DFT results

| compound | space group | system | theory | remark | result |
|---|---|---|---|---|---|
| Fe3Co5 | Pmm2 | - | MEAM (force field) | - | V/N 11 Å^3/atom |
| Ge3Si5 | Cm | +3% uniaxial strain along [100] | PBE | - | hole conductivity effective mass (directional harmonic mean) 0.164 mₑ |
| cubic Cs2AgInCl6 | - | +3% biaxial strain in the (001) plane | PBEsol | doubtful | hole conductivity effective mass (directional harmonic mean) 1.014 mₑ |
| ordered Hf0.25Ti0.75Si2 | C222 | +2% biaxial strain in the (001) plane | WC | - | calculated energy band gap 0.0 eV |
| WRu3O8 | Cmmm | - | MACE-MPA-0 (machine-learned potential) | - | lowest q = 0 optical phonon frequency ν_opt (minus sign if imaginary) 122.6 cm⁻¹ |
| Hf2TiS6 | - | nanosheet | HSEsol | - | calculated minimum direct band gap 1.330 eV |
| Ba4ZrTiSn2O12 | I4/mmm | +1% biaxial strain in the (100) plane | PET-OMAD-S+D3(BJ) (machine-learned potential) | - | V/N 14 Å^3/atom |
| ordered Mg0.75Zn0.25O | P4/mmm | - | PBE | - | E_form -2.4 eV/atom |